Computed values

AlN (space group P63mc), ordered alloy with B on 1 of 4 Al sites, wurtzite structure, neutral Al3BN4 cell of symmetry P3m1, B fills whole (0001) planes, in tension along [0001], other stresses relaxed by r²SCAN → volume change (at 1% tensile strain) 0.6 %, volume change (at 2.5% tensile strain) 1.6 %, volume change (at 5% tensile strain) 3.4 %, volume change (at 7.5% tensile strain) 5.3 %, volume change (at 10% tensile strain) 7.4 %, volume change (at 12.5% tensile strain) 9.6 %
carbon (space group #227), under [110] uniaxial tensile stress by r²SCAN → volume change (at 15% tensile strain) 13.1 %, volume change (at 17.5% tensile strain) 15.2 %
silicon (space group #227), ordered alloy with Zn substituting for 1 of 16 Si atoms, cell formula Si15Zn, SG F-43m, charge 0, shear plane (111), shear direction [11-2], other σ_ij = 0 by r²SCAN → volume change (at 1.4% shear strain) 0.0 %, volume change (at 3.5% shear strain) 0.0 %, volume change (at 7% shear strain) -0.1 %, volume change (at 10.5% shear strain) -0.3 %, volume change (at 14% shear strain) -0.6 %, volume change (at 17.5% shear strain) -1.0 %